PET-OMAD-S (machine-learned potential) gives Si on the Ti site (Si<sub>Ti</sub>) in MoSi2-type PdTi<sub>2</sub> in I4/mmm, tetragonal (1 in 18) a substitutional energy of -0.66 eV.
DFT-LDA predicts that orthorhombic IrV<sub>5</sub>(100) surface in Cmmm, orthorhombic (8.5 Å film) (remark: doubtful: it includes the strain energy of another functional's geometry) has a surface formation energy of 3.30 J m-2.